DFT results

Q: What does rev-vdW-DF2 give for a single W-for-Se substitution in a freestanding 2H-WSe$_2$ monolayer strained in plane to ε$_{xx}$ = ε$_{yy}$ = +4% (remark: not checked against measurements)?
A: The formation energy when neutral (from bcc W and solid Se) is 5.71 eV, the neutral defect formation energy (W-rich) is 5.03 eV and the neutral defect formation energy (Se-rich) is 7.06 eV.

Q: What does r²SCAN give for boron-doped wurtzite GaN (4.17% of cation sites) ((0001) film, -2% epitaxial strain, one Ga$_{46}$B$_2$N$_{48}$ SQS supercell) (remark: the same calculation in HSE06 missed its lab check)?
A: The calculated bandgap energy (counting any defect levels) is 2.54 eV.

Task: estimate the GGA-PBEsol result for TiO$_2$ in its anatase form (epitaxial (101) film at -2% misfit strain, C2/m symmetry, axes referred to the undistorted anatase cell) (remark: not checked against measurements).
Answer: cell parameter a 3.815 Å, cell parameter along the b axis 3.694 Å, lattice parameter c 9.463 Å, volume per f.u. 33.31 Å³ and largest absolute difference between a cell angle and 90° 2.2 deg

Q: What does B3LYP-D4/C-PCM with no outer waters give for [TiCl(OH)$_3$(H$_2$O)$_2$] in water (distorted octahedral singlet complex)?
A: The harmonic wavenumber of the highest-frequency mode is 3826 1/cm.

Q: What does rev-vdW-DF2 give for the reaction CF3* → CF2* + F* on Ru(0001) (remark: this method missed its lab check)?
A: The intrinsic activation energy of the surface step, from the adsorbed reactant is 0.10 eV.

Task: estimate the DD-PBE0 on r2SCAN geometries result for an extra Cu atom in amorphous In2O3 (charge +1, Fermi level at mid-gap, mean over cells' lowest sites) (remark: not checked against measurements; a learned potential made the glass; charge or spin leaves the guest in some cells; an electronic state is unsure).
Answer: E$_{sol}$ (ref. free Cu atom) -3.86 eV

Task: estimate the r²SCAN result for an O atom (of a hydroxyl; neighbours In at 2.15 Å (which has 6 O), In at 2.25 Å (6 O), In at 2.51 Å (6 O); H at 0.991 Å; 0.99 Å from the defect) at interstitial H (charge +1; as a hydroxyl; nearest metals In at 2.5 Å, In at 2.7 Å, Ga at 2.7 Å, Ga at 2.9 Å and In at 3.1 Å) in InGaZnO$_4$ (amorphous) (remark: not checked against measurements; a learned potential made the glass; without the cell's charged background, about 0.2 eV higher per unit of positive charge; with the core hole its sign may differ).
Answer: O 1s XPS binding energy shift (initial-state approximation) referenced to the mean of all O sites in the defect-free film 0.98 eV and initial-state chemical shift of the O 1s XPS binding energy from the same atom's defect-free value 1.53 eV

Task: estimate the HISS result for an O vacancy near the interface of amorphous Al2O3 on amorphous InGa3Zn2O8 (4.9 Å into the amorphous InGa3Zn2O8 from interface 1, total charge 0, reaction: the O vacancy + H2 → 2 H on its cations) (remark: one path at one site in one model; not checked against measurements).
Answer: formation energy of the initial state from the neutral site and gas-phase H$_2$ 0.29 eV, E$_{TS}$ − E(site⁰) − E(H$_2$, gas) 1.11 eV and relative energy of the final state (zero: separated neutral site and H$_2$ gas molecule) -0.17 eV